formula	space group	case	theory	remark	result
tetragonal AlCu₂	I4₁/amd, #141	(001)-oriented surface, 16.7 Å slab	HSE06	-	density of states within about 0.2 eV of the Fermi level 0.218 states/eV per atom
tetragonal Al₃V₂	P4/m, #83	-	HSE06	-	density of states within about 0.2 eV of the Fermi level 0.454 states/eV per atom
cubic AlMnNiRh	F4̄3m, #216	(110)-oriented surface, 8.3 Å slab	vdW-DF-cx	-	density of states within about 0.2 eV of the Fermi level 0.537 states/eV per atom; spin polarisation near the Fermi level -9.88 %; largest spin moment on one atom 3.938 μB
tetragonal Mg₄NiRh	I422, #97	-	TM	doubtful	density of states within about 0.2 eV of the Fermi level 0.486 states/eV per atom
tetragonal IrMgPtTi	I4̄m2, #119	(100)-oriented surface, 6.2 Å slab	PBEsol	-	density of states within about 0.2 eV of the Fermi level 0.756 states/eV per atom
cubic AlGeNi	F4̄3m, #216	(110)-oriented surface, 3.9 Å slab	r2SCAN	-	density of states within about 0.2 eV of the Fermi level 0.429 states/eV per atom
AlCTa₂ MAX phase	P6₃/mmc, #194	(101̄0)-oriented surface, 10.6 Å slab	HSE06	-	density of states within about 0.2 eV of the Fermi level 0.330 states/eV per atom
tetragonal Au₄BaLa	I4̄m2, #119	(100)-oriented surface, 8.4 Å slab	HISS	-	density of states within about 0.2 eV of the Fermi level 0.426 states/eV per atom
hexagonal AsP₂Ta₃	P6̄m2, #187	-	HSE06	-	density of states within about 0.2 eV of the Fermi level 0.120 states/eV per atom
tetragonal Ir₅MoV₄	P4/mmm, #123	(101)-oriented surface, 5.4 Å slab	r2SCAN	-	density of states within about 0.2 eV of the Fermi level 0.984 states/eV per atom
tetragonal CeClTe	P4/nmm, #129	(001)-oriented surface, 8.1 Å slab	LDA	-	density of states within about 0.2 eV of the Fermi level 3.883 states/eV per atom; spin polarisation near the Fermi level 99.38 %; largest spin moment on one atom 0.994 μB
LaAg2Zn2	-	(100) film, about 8 Å thick (on the ordered crystal's own axes), with Au for the outermost Ag	SOGGA	-	density of states within about 0.2 eV of the Fermi level 0.600 states/eV per atom
Sc4InC2S	P-6m2	(11-20) surface, 6.7 Å film	PBEsol	-	density of states within about 0.2 eV of the Fermi level 0.301 states/eV per atom
monoclinic CoGaZr₂	P2₁/m, #11	(010)-oriented surface, 5.6 Å slab	LDA	-	density of states within about 0.2 eV of the Fermi level 1.085 states/eV per atom
orthorhombic Au₃Mg₂Y₃Zn	Amm2, #38	(010)-oriented surface, 6.5 Å slab	PBEsol	-	density of states within about 0.2 eV of the Fermi level 0.965 states/eV per atom
rhombohedral CuRh₃	R3̄m, #166	(112̄0)-oriented surface, 6.7 Å slab	LDA	-	density of states within about 0.2 eV of the Fermi level 1.590 states/eV per atom